With GGA-PBE, we obtain for Ta_Ti in rock-salt TiN (1-in-16 replacement) an energy of substitution of 1.53 eV.

Calculations on the (10-10) surface plane of Ta2NbP3 in P-62m (14.8 Å thick film) with r2SCAN meta-GGA yield a density of states N(E) averaged over approximately E_F ± 0.2 eV of 0.307 states/eV per atom.

With WC, we obtain for Ta_Nb in rhombohedral perovskite KNbO3 (1-in-7 replacement) a calculated widest DOS gap near the Fermi level E_F of 2.261 eV and a calculated HOMO-LUMO gap of 2.261 eV.

With vdW-DF-cx, we obtain for a neutral In vacancy (10-fold site) in In5Bi in R-3m (24-atom cell, Bi-rich) (remark: doubtful: it includes the strain energy of another functional's geometry) a formation energy E_f of 0.78 eV.

Calculations on neutral V_Nb in TiNbB2 in Amm2 (supercell of 28 atoms) with GGA-PBEsol yield a density of states N(E) averaged over approximately E_F ± 0.4 eV of 0.473 states/eV per atom.

With GGA-PBEsol, we obtain for Pb_Ti (site 3 of 3) in HfTi5N6 in P2/m (10% Pb doping) a density of states N(E) averaged over approximately E_F ± 0.4 eV of 0.393 states/eV per atom.

Calculations on a thin (11-20)-oriented layer of K2PtC2 (around 10 Å in thickness, indices relative to the ordered structure's axes) with TPSS yield an electron affinity (EA) of 1.48 eV.

Calculations on Hf5Zr3C2N6 in Pm with PET-OMAD-S (machine-learned potential) yield an E_form of -1.75 eV/atom.

With AM05, we obtain for the (11-20) surface plane of hexagonal ZnTe in P63mc (6.4 Å thick film) an electron affinity (EA) of 3.03 eV. In experiments on ZnTe (zincblende, F-43m), the electron affinity is 3.53 eV.

Calculations on AlGaAsSb in Pm with PET-OMat-S (machine-learned potential) yield a V/N of 26.9 A^3/atom.

With EAM (force field), we obtain for TiAuAg2 in P4/mmm a V/N of 17.5 A^3/atom.

Calculations on the (11-20) surface plane of ScAlN2 in P3m1 (10.0 Å thick film) with GGA-PBE yield an average nearest-neighbor distance of 1.916 Å, a slab thickness d between the centres of the outermost atoms of 8.619 Å and a shortest interatomic contact of 1.820 Å.

With DFT-LDA, we obtain for a 2D form of PbSnNF in Pmm2 (3-layer-thick film) (remark: doubtful) an electron work function of 5.20 eV.

With GGA-PBE, we obtain for TiNbO4 in Cm an E_form of -2.74 eV/atom.

Calculations on HfSi2N4 in Cc with HSEsol yield a calculated band-gap energy of 2.95 eV.

With MACE-MPA-0 (machine-learned potential), we obtain for Mg2SnGeO6 in R3 a G_H of 80.56 GPa, an isotropic Young's modulus in the Voigt–Reuss–Hill (VRH) scheme of 205.0 GPa, a highest Gamma-point phonon wavenumber of the calculated cell of 633.5 cm⁻¹, a formation energy referenced to the R-3 phases of MgSnO3 and MgGeO3 of 18.55 meV per atom, a Poisson's ratio from the Hill-averaged bulk and shear moduli of 0.272 and a longitudinal sound velocity v_l (polycrystalline) of 7.092 km/s.